Simulation summary

compound & case & method & remark & free-energy change ΔG from reactants to products at 25 °C [kJ mol⁻¹] & reaction energy (electronic, no ZPE or thermal corrections) [kJ mol⁻¹] \\
\hline
aq. reaction forming HfF2Cl(OH) plus Hf(OH)4 from HCl plus Hf(OH)3(OHfF2(OH)) & undissociated molecules at 1 mol/L in pure water, no explicit solvent & ωB97M-V/SMD//B3LYP-D4 & checked against only a few measurements & -16.8 & -2.7 \\